Calculated properties

## bare W(110), one impact of a neutral 25 eV Ne atom, incident along the normal, on a line that passes 0.87 Å from W at the top and 0.84 Å from W 2.1 Å below the top, slab at 0 K, depths below the host's highest atom, negative above it
r2SCAN molecular dynamics results
remark: one trajectory, not a mean
instantaneous penetration depth of the projectile at 25.1 fs: -0.92 Å
instantaneous penetration depth of the projectile at 30.9 fs: -1.08 Å
instantaneous penetration depth of the projectile at 41.6 fs: -1.82 Å
instantaneous penetration depth of the projectile at 51.4 fs: -2.72 Å
instantaneous penetration depth of the projectile at 56.3 fs: -3.17 Å
instantaneous penetration depth of the projectile at 65.9 fs: -4.08 Å